Simulation summary

According to r2SCAN+rVV10 on rescaled rev-vdW-DF2 geometries, Al/Ru-terminated RuAl(110) with one Al atom 4.2 Å below the surface replaced by Mo (remark: the same calculation in rev-vdW-DF2 missed its lab check on pure metals; the slab may have a lower magnetic state) has a substitution energy of Mo for Al relative to bulk Mo and bulk Al of 0.56 eV.
At the rev-vdW-DF2 level, one palladium atom incorporated on the niobium sublattice of NbSi₂ at 0.7 Å below the silicon-terminated (101̄2) face (remark: this method missed its lab check on pure metals) shows a substitution energy of Pd for Nb relative to bulk Pd and bulk Nb of 0.31 eV and an energy change on moving the impurity to this site from an equivalent site 4.1 Å below the surface of -1.43 eV.
According to BEEF-vdW on rescaled rev-vdW-DF2 geometries, Si/Ti-terminated TiSi(210) with one Si atom 3.4 Å below the surface replaced by W (b shortest, a longest axis (b < c < a)) (remark: the same calculation in rev-vdW-DF2 missed its lab check on pure metals) has a substitution energy of W for Si relative to bulk W and bulk Si of 3.19 eV and an energy change on moving the impurity to this site from an equivalent site 5.0 Å below the surface of -0.06 eV.
According to RPBE on rescaled rev-vdW-DF2 geometries, Ni/Si-terminated NiSi(010) with one Ni atom 1.6 Å below the surface replaced by Ge (b < a < c setting, Ge relaxes off-site) (remark: the same calculation in rev-vdW-DF2 missed its lab check on pure metals; metastable, as a structure with a displaced host atom lies lower) has an E_f(Ge_Ni) vs. solid Ge and FM bulk Ni of 2.25 eV and an energy change on moving the impurity to this site from an equivalent site 5.0 Å below the surface of -0.81 eV.
At the BEEF-vdW on rescaled rev-vdW-DF2 geometries level, Ag in place of one Si atom 2.3 Å below the Mo/Si-terminated tetragonal MoSi2(110) surface (remark: the same calculation in rev-vdW-DF2 missed its lab check on pure metals) shows a substitution energy of Ag for Si relative to bulk Ag and bulk Si of 3.30 eV.
At the r2SCAN level, La_W substitutional defect in amorphous W₅₀Si₂₀N₃₀ (arithmetic mean over sites) (remark: not checked against measurements; a learned potential made the glass; the glass settled further at some sites) shows a substitution energy relative to bulk La and bulk W of 0.61 eV.
At the RPBE on r2SCAN geometries level, Pd_Ni substitutional defect in amorphous Ni₅₅W₄₅ (arithmetic mean over sites) (remark: not checked against measurements; a learned potential made the glass) shows a substitution energy relative to bulk Pd and bulk Ni of 0.43 eV.
At the rev-vdW-DF2 level, substitutional Nb at a lattice site 0.7 Å below the stepped Rh(211) surface (remark: this method missed its lab check on pure metals) shows a substitution energy of Nb for Rh relative to bulk Nb and bulk Rh of -1.82 eV and an energy change on moving the impurity to this site from an equivalent site 4.5 Å below the surface of -0.15 eV.
At the rev-vdW-DF2 level, one scandium atom incorporated on the tantalum sublattice of Al₃Ta at 4.0 Å below the aluminum-terminated (110) face (remark: this method missed its lab check on pure metals) shows a substitution energy of Sc for Ta relative to bulk Sc and bulk Ta of -0.15 eV.
At the r2SCAN+rVV10 on rescaled rev-vdW-DF2 geometries level, Sc-for-Si substitution at one site in the top plane of the Si-terminated MnP-type RhSi(011) surface (indexed with b < a < c) (remark: the same calculation in rev-vdW-DF2 missed its lab check on pure metals) shows a substitution energy of Sc for Si relative to bulk Sc and bulk Si of -0.42 eV and an energy change on moving the impurity to this site from an equivalent site 4.2 Å below the surface of -1.50 eV.
According to RPBE on rescaled rev-vdW-DF2 geometries, one substitutional Si in the first layer of Ni(100) in its ferromagnetic state (remark: the same calculation in rev-vdW-DF2 missed its lab check on pure metals) has an E_f(Si_Ni) vs. solid Si and FM bulk Ni of -1.65 eV and an energy change on moving the impurity to this site from an equivalent site 5.2 Å below the surface of -0.15 eV.
According to r2SCAN, In on W's site in amorphous WSi2 (mean over sites) (remark: not checked against measurements; a learned potential made the glass) has a substitution energy relative to bulk In and bulk W of 2.47 eV.